Calculated properties

With GGA-PBEsol, we obtain for a (0 0 1)-oriented surface of valentinite (antimony(III) oxide) (8.1 Å film) an avg. NN distance rNN of 2.005 Å, a height difference between the highest and lowest nuclei in the film of 7.984 Å and a min. internuclear distance of 1.965 Å.